Computed values

* Ba3Pd2Bi4 in C2/m: r²SCAN+rVV10 average Bader volume of Ba 29.2 Å³, average Bader volume of Pd 28.2 Å³, average Bader volume of Bi 39.2 Å³
* AuPt2Ba3 in Cmmm: r2SCAN average Bader volume of Ba 25.2 Å³, average Bader volume of Pt 32.9 Å³, average Bader volume of Au 32.5 Å³
* RbK2Al3F12 in R-3m: r2SCAN average Bader volume of Rb 21.9 Å³, average Bader volume of K 22.6 Å³, average Bader volume of Al 3.0 Å³, average Bader volume of F 14.8 Å³
* Pt8NiLa3 in Cm: r2SCAN average Bader volume of La 19.4 Å³, average Bader volume of Ni 15.4 Å³, average Bader volume of Pt 19.7 Å³